Computed values

According to HSE12s, CuNiCo6Al4 (space group I4/mmm, no. 139) (remark: doubtful: the cell isn't fully relaxed) has a magnetic moment of 1.0 μ_B/atom.
At the SOGGA level, Si_{Ru} in RuAl2 (space group I4/mmm, no. 139) (1 of 9 replaced) shows an energy of substitution of 3.2 eV.